Calculated properties

| Formula | Symmetry | Case | Method | Result |
|---|---|---|---|---|
| CdF2 | Pnma | +2% biaxial strain in the (010) plane | r²SCAN | E_strain 4.108 meV per atom; mean in-plane stress (negative in compression) 3.023 GPa |
| BaSr3Pt4Te4 | No. 12 | +1% uniaxial strain along [010], other dimensions held | r²SCAN+D3(BJ)-ATM | E_strain 1.138 meV per atom; uniaxial stress (tension positive) 1.375 GPa |
| 3R-MoS2 | R3m | +2.25% shear strain between [11-20] and [0001] | r²SCAN+rVV10 | E_strain 0.464 meV per atom; shear stress τ 0.355 GPa |
| MgB2GeO6 | No. 148 | +4.5% shear strain between [1-100] and [0001] | MACE-MPA-0 (machine-learned potential) | E_strain 3.999 meV per atom; shear stress τ 3.123 GPa |
| hexagonal Ge2Sb2Te5 | P-3m1 | +4.5% shear strain between [1-100] and [0001] | r²SCAN+rVV10 | E_strain 3.507 meV per atom; shear stress τ 0.569 GPa |
| Ga2Al6N6AsP | No. 8 | +2% uniaxial strain along [100] | SOGGA | E_strain 3.828 meV per atom; uniaxial stress (tension positive) 4.820 GPa |
| TaRu | No. 123 | -0.75% uniaxial strain along [001] | PET-OMat-S (machine-learned potential) | E_strain 0.585 meV per atom; uniaxial stress (tension positive) -1.533 GPa |
| ScTaO4 | Cmmm | -1% uniaxial strain along [010] | SevenNet-0 (machine-learned potential) | E_strain 0.884 meV per atom; uniaxial stress (tension positive) -2.352 GPa |
| TiCo8 | No. 139 | -2.4% uniaxial strain along [001], other dimensions held | MEAM (force field) | E_strain 5.510 meV per atom; uniaxial stress (tension positive) -6.627 GPa |
| Cu2CdGeTe4 | No. 82 | -3% biaxial strain in the (001) plane | PBEsol | E_strain 10.58 meV per atom; mean in-plane stress (negative in compression) -1.971 GPa |
| 1T-HfS2 | P-3m1 | +2% uniaxial strain along [0001] | CHGNet 0.3.0+D3(BJ) (machine-learned potential) | E_strain 0.463 meV per atom; uniaxial stress (tension positive) 0.447 GPa |
| tellurite (tellurium dioxide) | - | -4.5% biaxial strain in the (001) plane, other dimensions held | MACE-MPA-0+D3(BJ) (machine-learned potential) | E_strain 27.63 meV per atom; mean in-plane stress (negative in compression) -6.939 GPa |